Calculated properties

At the B2GP-PLYP-D3(BJ)//ωB97X-D3(BJ) level, W(CO)5⁻ formation through loss of neutral H2O in DEA to gaseous W(CO)5(OH2) (remark: not checked against measurements) shows a reaction threshold energy from thermochemistry at 0 K of -1.19 eV.
According to CCSD(T)//ωB97X-D3(BJ), the process RuH2Cl2(g) + e⁻ → RuH2Cl(g) + Cl⁺(g) + 2e⁻ (remark: not checked against measurements; a species has a lower, rearranged form) has a reaction threshold energy from thermochemistry at 0 K of 16.69 eV.
According to r²SCAN-D4//ωB97X-D3(BJ), the gas-phase ion-pair dissociation e⁻ + AsCl2Br → AsClBr⁺ + Cl⁻ + e⁻ (remark: not checked against measurements) has a reaction threshold energy from thermochemistry at 0 K of 8.09 eV.
At the B2GP-PLYP-D3(BJ)//ωB97X-D3(BJ) level, the gas-phase dissociative electron attachment e⁻ + BMeI → BI⁻ + CH3 (remark: not checked against measurements) shows a reaction threshold energy from thermochemistry at 0 K of 2.47 eV.
At the B2GP-PLYP-D3(BJ)//ωB97X-D3(BJ) level, the gas-phase dissociative ionization e⁻ + CoF(CO)3 → CoF(CO)2⁺ + CO + 2 e⁻ (remark: not checked against measurements; a ground state's spin is unsure; spin-contaminated) shows a reaction threshold energy from thermochemistry at 0 K of 9.60 eV.
According to B2GP-PLYP-D3(BJ)//ωB97X-D3(BJ), the gas-phase ion-pair formation e⁻ + Me2O → CH2OMe⁺ + H⁻ + e⁻ (parent molecule: dimethyl ether) (remark: not checked against measurements) has a reaction threshold energy from thermochemistry at 0 K of 10.42 eV.
According to r²SCAN-D4//ωB97X-D3(BJ), the gas-phase ion-pair formation e⁻ + GaMe2(OAc) → GaMe(OAc)⁺ + CH3⁻ + e⁻ (remark: not checked against measurements) has a reaction threshold energy from thermochemistry at 0 K of 9.64 eV.
According to r²SCAN-D4//ωB97X-D3(BJ), the gas-phase dissociative ionization e⁻ + Sn(iPr)(NMe2)3 → Sn(iPr)(NMe2)2⁺ + NMe2 + 2 e⁻ (remark: not checked against measurements) has a reaction threshold energy from thermochemistry at 0 K of 8.16 eV.
According to ωB97M-V//ωB97X-D3(BJ), the gas-phase ion-pair formation e⁻ + CoCp(CO)(PH3) → Co(CO)(PH3)⁺ + Cp⁻ + e⁻ (remark: not checked against measurements) has a reaction threshold energy from thermochemistry at 0 K of 7.33 eV.
According to r²SCAN-D4//ωB97X-D3(BJ), the gas-phase dissociative ionization e⁻ + SnMe(NMe2) → Sn(NMe2)⁺ + CH3 + 2 e⁻ (remark: not checked against measurements) has a reaction threshold energy from thermochemistry at 0 K of 8.65 eV.
According to B2GP-PLYP-D3(BJ)//ωB97X-D3(BJ), the gas-phase dissociative ionization e⁻ + CHFI2 → CFI2 + H⁺ + 2 e⁻ (remark: this method's mean absolute error is over its lab check's limit) has a reaction threshold energy from thermochemistry at 0 K of 17.50 eV.
According to PBE0-D3(BJ)//ωB97X-D3(BJ), the gas-phase dissociative electron attachment e⁻ + 2-C5F8 → CF3CF2CCCF2 + F⁻ (parent molecule: octafluoro-2-pentyne) (remark: not checked against measurements) has a reaction threshold energy from thermochemistry at 0 K of 1.39 eV.
According to r²SCAN-D4//ωB97X-D3(BJ), the gas-phase dissociative electron attachment e⁻ + SiHCl3 → SiHCl2 + Cl⁻ (remark: not checked against measurements) has a reaction threshold energy from thermochemistry at 0 K of 1.03 eV.
According to r²SCAN-D4//ωB97X-D3(BJ), the gas-phase EI fragmentation SiCl2(NH2) + e⁻ → [SiCl(NH2)]⁺ + Cl + 2e⁻ (remark: not checked against measurements) has a reaction threshold energy from thermochemistry at 0 K of 11.71 eV.
At the CCSD(T)//ωB97X-D3(BJ) level, electron-impact polar dissociation of Pt(CO) gas to Pt⁻ + CO⁺ (remark: not checked against measurements; includes a large, rough spin-orbit shift) shows a reaction threshold energy from thermochemistry at 0 K of 14.74 eV.
According to PBE0-D3(BJ)//ωB97X-D3(BJ), the gas-phase dipolar dissociation e⁻ + BCl3(OH2) → BCl3⁻ + H2O⁺ + e⁻ (remark: not checked against measurements) has a reaction threshold energy from thermochemistry at 0 K of 12.04 eV.
According to PBE0-D3(BJ)//ωB97X-D3(BJ), the O-loss channel forming CS⁻ in DEA to gaseous COS (remark: not checked against measurements) has a reaction threshold energy from thermochemistry at 0 K of 6.92 eV.
At the ωB97M-V//ωB97X-D3(BJ) level, the gas-phase ion-pair formation e⁻ + LaCl2I → LaCl2⁺ + I⁻ + e⁻ (remark: not checked against measurements) shows a reaction threshold energy from thermochemistry at 0 K of 6.79 eV.
According to B2GP-PLYP-D3(BJ)//ωB97X-D3(BJ), the gas-phase DEA pathway from GeH3(NiPr2) to the fragment anion NiPr2⁻ and its neutral counterpart GeH3 (remark: not checked against measurements) has a reaction threshold energy from thermochemistry at 0 K of 2.26 eV.
According to r²SCAN-D4//ωB97X-D3(BJ), the gas-phase dissociative ionization e⁻ + Cu(OEt) → Cu⁺ + OEt + 2 e⁻ (remark: not checked against measurements; a structure keeps a stray imaginary mode) has a reaction threshold energy from thermochemistry at 0 K of 10.76 eV.
According to r²SCAN-D4//ωB97X-D3(BJ), the gas-phase DEA reaction RuCl2Br + e⁻ → RuCl2 + Br⁻ (remark: not checked against measurements) has a reaction threshold energy from thermochemistry at 0 K of -0.99 eV.
At the r²SCAN-D4//ωB97X-D3(BJ) level, the gas-phase ion-pair formation e⁻ + C2F5 → CF3CF⁺ + F⁻ + e⁻ (parent molecule: pentafluoroethyl radical) (remark: not checked against measurements) shows a reaction threshold energy from thermochemistry at 0 K of 11.87 eV.
According to ωB97M-V//ωB97X-D3(BJ), the O-loss channel forming Cr(O)H2⁻ in DEA to gaseous CrO2H2 (remark: not checked against measurements; unsure, as CCSD(T) disagrees; the double hybrid and the other functionals disagree) has a reaction threshold energy from thermochemistry at 0 K of 2.31 eV.
At the PBE0-D3(BJ)//ωB97X-D3(BJ) level, the gas-phase dissociative electron attachment e⁻ + Ti(SiCl3)Cl3 → TiCl3 + SiCl3⁻ (remark: not checked against measurements) shows a reaction threshold energy from thermochemistry at 0 K of -1.11 eV.
At the r²SCAN-D4//ωB97X-D3(BJ) level, the gas-phase dissociative ionization e⁻ + Hmmp → CH3OCH2C(CH3)2⁺ + OH + 2 e⁻ (parent molecule: 1-methoxy-2-methyl-2-propanol) shows a reaction threshold energy from thermochemistry at 0 K of 10.44 eV.
At the B2GP-PLYP-D3(BJ)//ωB97X-D3(BJ) level, the gas-phase DEA reaction WF4Cl + e⁻ → WF3Cl + F⁻ (remark: not checked against measurements; a ground state's spin is unsure) shows a reaction threshold energy from thermochemistry at 0 K of 1.49 eV.
According to CCSD(T)//ωB97X-D3(BJ), the gas-phase dissociative electron attachment e⁻ + AlCl(NMe3) → Al(NMe3) + Cl⁻ (remark: not checked against measurements) has a reaction threshold energy from thermochemistry at 0 K of 1.64 eV.
At the ωB97M-V//ωB97X-D3(BJ) level, the process GeI2(g) + e⁻ → GeI(g) + I⁺(g) + 2e⁻ (remark: not checked against measurements) shows a reaction threshold energy from thermochemistry at 0 K of 12.88 eV.
At the r²SCAN-D4//ωB97X-D3(BJ) level, the gas-phase ion-pair formation e⁻ + ZrCpF → ZrF⁺ + Cp⁻ + e⁻ (remark: not checked against measurements) shows a reaction threshold energy from thermochemistry at 0 K of 9.62 eV.
At the CCSD(T)//ωB97X-D3(BJ) level, the gas-phase ion-pair formation e⁻ + CrO2Br2 → CrOBr2⁺ + O⁻ + e⁻ (remark: not checked against measurements; some of this molecule's thresholds have a large triples correction) shows a reaction threshold energy from thermochemistry at 0 K of 13.26 eV.
According to r²SCAN-D4//ωB97X-D3(BJ), the gas-phase DEA reaction SnF3Br + e⁻ → SnF2Br + F⁻ (remark: not checked against measurements) has a reaction threshold energy from thermochemistry at 0 K of 1.19 eV.
At the r²SCAN-D4//ωB97X-D3(BJ) level, the gas-phase ion-pair formation e⁻ + Nb(NtBu)Cl → Nb(NtBu)⁺ + Cl⁻ + e⁻ (remark: not checked against measurements) shows a reaction threshold energy from thermochemistry at 0 K of 7.63 eV.